In3Al2P2As3 (R3m), -0.5% biaxial strain in the (0001) plane
functional: PET-OMat-S+D3(BJ) (machine-learned potential)
lowest optical phonon at the zone centre (negative if imaginary): 32.39 cm⁻¹

Ag2AsOF5 (Imm2)
functional: PBEsol
volume: 17.2 Å³/atom